First-principles data

## TlSiS₃ [P3̄1m], biaxially strained by +1.5% in the (0001) plane, cell otherwise fixed
HSE06+D3(BJ) results
theoretical smallest direct gap: 1.709 eV
energy relative to the unstrained cell: 4.502 meV/atom
mean in-plane stress, positive in tension: 2.183 GPa

## MgInBr₂Cl [P4/mmm], +3% axial strain along [110] at fixed cross-section
LDA (VWN) results
theoretical smallest direct gap: 2.682 eV

## SnGeTiO₆ [P312]
MACE-MPA-0+D3(BJ) (machine-learned potential) results
remark: without LO-TO splitting
highest zone-center phonon frequency: 711 cm-1

## SbNbO₄ [I4₁/a]
DFT (r2SCAN) results
highest zone-centre vibration of the computed cell: 763.5 cm⁻¹

## Tl3TaSe4 [I-43m]
DD-RSH-CAM results
theoretical smallest direct gap: 2.793 eV

## In₂PSb [R3m]
PET-MAD-S 1.6 (machine-learned potential) results
shear modulus (Hill average): 23.82 GPa
Young's modulus (Hill average): 61.97 GPa
elastic constant C11: 86.38 GPa
elastic constant C12: 34.94 GPa
elastic constant C13: 31.25 GPa
elastic constant C33: 98.81 GPa

## CsK3H3Br [Pmmm]
DFT-PBEsol results
remark: doubtful
hole mass (harmonic mean over directions): 1.412 m_e

## Li₂ZnSi [F4̄3m]
DFT (r2SCAN) results
mean electron effective mass: 0.43 m_e